Calculated properties

(010)-oriented Sn3Ge2Si surface [Cm], 8.6 Å film, hydrogen-capped / mBEEF / electron affinity: 3.7 eV
WMoS3Se [C2/m], freestanding sheet, 2 layers / rVV10 / electron affinity: 4.6 eV
AgCl [P42/mnm], (110) surface, 12.5 Å film / hybrid DFT (HSE06) (remark: doubtful: the cells may differ in a second way, such as a distortion that only some of them made, so their differences needn't come from the stated change) / electron affinity: 4.4 eV [observed: AgCl (Fm-3m): electron affinity = 3 eV]
WSTe, V(S)^× defect in a sheet, 36-atom cell / HISS / electron affinity: 4.0 eV
(110)-oriented manganese gallate surface [C2/m], 5.7 Å film / DFT (PBEsol) (remark: not the ground state) / electron affinity: 4.1 eV
(010)-oriented ordered Cd0.25Zn0.75Te surface [Cm], 8.7 Å film / DFT (PBEsol) / electron affinity: 3.5 eV
(100)-oriented ordered Mg0.2Zn0.8Se surface [I-4], 9.0 Å film / HSEsol / electron affinity: 4.2 eV
(110)-oriented half-Heusler ZrPdGe surface [F-43m], 4.3 Å film / LAK / electron affinity: 3.6 eV
scandium thiophosphate, V(S)^× defect (site 4 of 4) in a sheet, 36-atom cell / BEEF-vdW (remark: doubtful) / electron affinity: 4.8 eV
(101)-oriented NaTlO2 surface [I41/amd], 8.5 Å film / GAM / electron affinity: 3.5 eV
Tl2ZnSiTe4 [I-42m], (100) surface, 16.7 Å film / DFT (PBEsol) / electron affinity: 4.7 eV
vanadyl phosphate, neutral antisite vanadium on the phosphorus sublattice in a sheet, 28-atom cell / hybrid DFT (HSE06) / electron affinity: 5.5 eV